Q: What does SCAN+rVV10 give for Sb₂SnSe₅ (P1, no. 1)?
A: The electron band mass is 0.70 mₑ.